## orthorhombic Cu₃Ge, As at infinite dilution
r2SCAN meta-GGA results
remark: it replaces Ge; with a chemical potential of 0.0 eV for the replaced atom
solution energy E_sol (elemental solute reference): 0.18 eV

## TiS [P-6m2], dilute hafnium-for-titanium substitution
r2SCAN meta-GGA results
remark: with a chemical potential of -1.56 eV for the replaced atom
solution energy E_sol (elemental solute reference): -1.52 eV

## ScLaSb [I4/mmm], Al at infinite dilution
r²SCAN+rVV10 results
remark: it replaces Sb; with a chemical potential of -3.01 eV for the replaced atom
solution energy E_sol (elemental solute reference): -0.84 eV

## MnLaSi₂ [Cmcm], As at infinite dilution
r2SCAN meta-GGA results
remark: it replaces Si; with a chemical potential of -0.33 eV for the replaced atom
solution energy E_sol (elemental solute reference): -0.80 eV

## V3GeN [Cmcm], dilute Cu solute
r2SCAN meta-GGA results
remark: it replaces Ge; with a chemical potential of -0.23 eV for the replaced atom
solution energy E_sol (elemental solute reference): 0.56 eV

## tetragonal Mo5Si3 [I4/mcm], dilute Pd solute
r2SCAN meta-GGA results
remark: it replaces Mo; with a chemical potential of -0.31 eV for the replaced atom
solution energy E_sol (elemental solute reference): 0.34 eV

## L10 MnPd [P4/mmm], dilute V solute
r2SCAN meta-GGA results
remark: it replaces Mn; with a chemical potential of -0.74 eV for the replaced atom
solution energy E_sol (elemental solute reference): -0.35 eV

## PdScGe [P-62m], dilute boron-for-germanium substitution
r2SCAN meta-GGA results
remark: with a chemical potential of -1.11 eV for the replaced atom
solution energy E_sol (elemental solute reference): 0.26 eV

## Ag [Fm-3m], Mo at infinite dilution
r2SCAN meta-GGA results
remark: it replaces Ag
solution energy E_sol (elemental solute reference): 2.50 eV
heat of solution ΔH_sol at the solubility limit: 2.50 eV
relaxation volume ΔV_rel: 1.6 Å³ per solute atom
solute magnetic moment: 2.7 μ_B
maximum binding energy between the solute and a neighbouring vacancy: -0.09 eV

## ordered NiGe₀.₇₅Si₀.₂₅ [P2₁/m], P at infinite dilution
r2SCAN meta-GGA results
remark: it replaces Si; with a chemical potential of -0.53 eV for the replaced atom
solution energy E_sol (elemental solute reference): -0.50 eV

## VTi₇N₈ [Fm-3m], Si at infinite dilution
r2SCAN meta-GGA results
remark: it replaces Ti; with a chemical potential of -2.86 eV for the replaced atom
solution energy E_sol (elemental solute reference): 0.82 eV

## Gd2BiO2 [I4/mmm], dilute Si solute
r2SCAN meta-GGA results
remark: it replaces Bi; with a chemical potential of -1.4 eV for the replaced atom
solution energy E_sol (elemental solute reference): 0.28 eV

## Nb₇BaO₉ [P4/mmm], Sc at infinite dilution
r2SCAN meta-GGA results
remark: it replaces Nb; with a chemical potential of -0.13 eV for the replaced atom
solution energy E_sol (elemental solute reference): -2.17 eV

## Re3As7 [Im-3m], dilute Ge solute
r2SCAN meta-GGA results
remark: it replaces As; with a chemical potential of 0.0 eV for the replaced atom
solution energy E_sol (elemental solute reference): -0.63 eV

## Rh [Fm-3m], Si at infinite dilution
r2SCAN meta-GGA results
remark: it replaces Rh
solution energy E_sol (elemental solute reference): -1.45 eV
heat of solution ΔH_sol at the solubility limit: 0.79 eV
relaxation volume ΔV_rel: -1.8 Å³ per solute atom
maximum binding energy between the solute and a neighbouring vacancy: 0.03 eV

## L12 FePt3 [Pm-3m], dilute La solute
r2SCAN meta-GGA results
remark: it replaces Fe; with a chemical potential of -0.96 eV for the replaced atom
solution energy E_sol (elemental solute reference): -1.71 eV

## D024 Pd₃Ti, Ge at infinite dilution
r2SCAN meta-GGA results
remark: it replaces Ti; with a chemical potential of -2.16 eV for the replaced atom
solution energy E_sol (elemental solute reference): -0.92 eV

## CaPd2P2 [I4/mmm], dilute F solute on P's site
r2SCAN meta-GGA results
remark: with a chemical potential of -0.46 eV for the replaced atom
solution energy E_sol (elemental solute reference): -1.79 eV

## Sc₅Ge₄ [Pnma], P at infinite dilution
r2SCAN meta-GGA results
remark: it replaces Ge; with a chemical potential of -0.87 eV for the replaced atom
solution energy E_sol (elemental solute reference): -2.33 eV

## Sc2Ru5GaSi2 [P4/mbm], dilute Sb solute
r2SCAN meta-GGA results
remark: it replaces Ga; with a chemical potential of -1.02 eV for the replaced atom
solution energy E_sol (elemental solute reference): -1.21 eV

## ordered TiGe₀.₅Si₁.₅ [Pmmn], Ru at infinite dilution
r2SCAN meta-GGA results
remark: it replaces Si; with a chemical potential of -0.05 eV for the replaced atom
solution energy E_sol (elemental solute reference): -0.26 eV

## Ta₅B₆ [Cmmm], Bi at infinite dilution
r2SCAN meta-GGA results
remark: it replaces Ta; with a chemical potential of -1.31 eV for the replaced atom
solution energy E_sol (elemental solute reference): 6.92 eV

## B2 NiAl [Pm-3m], dilute Co solute
r2SCAN meta-GGA results
remark: it replaces Ni; with a chemical potential of -0.83 eV for the replaced atom
solution energy E_sol (elemental solute reference): -0.44 eV

## NiBi3 [Pnma], dilute Te solute
r²SCAN+rVV10 results
remark: it replaces Bi; with a chemical potential of 0.0 eV for the replaced atom
solution energy E_sol (elemental solute reference): -0.17 eV

## D022 Al₃Ti, Si at infinite dilution
r2SCAN meta-GGA results
remark: it replaces Al; with a chemical potential of -0.31 eV for the replaced atom
solution energy E_sol (elemental solute reference): -0.45 eV

## MoP [P-6m2], Sn at infinite dilution
r2SCAN meta-GGA results
remark: it replaces P; with a chemical potential of -1.42 eV for the replaced atom
solution energy E_sol (elemental solute reference): 1.84 eV

## Mg2CoIr5B2 [P4/mbm], dilute Ge solute
r2SCAN meta-GGA results
remark: it replaces Co; with a chemical potential of -0.34 eV for the replaced atom
solution energy E_sol (elemental solute reference): -1.52 eV

## Cu₆YO₈ [Fm-3m], Mo at infinite dilution
r2SCAN meta-GGA results
remark: it replaces Y; with a chemical potential of -8.09 eV for the replaced atom
solution energy E_sol (elemental solute reference): -4.26 eV

## ZrSiSe [P4/nmm], Ca at infinite dilution
r2SCAN meta-GGA results
remark: it replaces Zr; with a chemical potential of -2.5 eV for the replaced atom
solution energy E_sol (elemental solute reference): -1.53 eV

## Al₂Nb₃C [P4₁32], Cu at infinite dilution
r2SCAN meta-GGA results
remark: it replaces Al; with a chemical potential of -0.69 eV for the replaced atom
solution energy E_sol (elemental solute reference): -0.22 eV

## Cu [Fm-3m], dilute Ru solute
r2SCAN meta-GGA results
remark: it replaces Cu
solution energy E_sol (elemental solute reference): 1.07 eV
heat of solution ΔH_sol at the solubility limit: 1.07 eV
relaxation volume ΔV_rel: 3.0 Å³ per solute atom
maximum binding energy between the solute and a neighbouring vacancy: -0.14 eV

## C49 ZrSi₂, Ta at infinite dilution
r2SCAN meta-GGA results
remark: it replaces Zr; with a chemical potential of -1.97 eV for the replaced atom
solution energy E_sol (elemental solute reference): -0.61 eV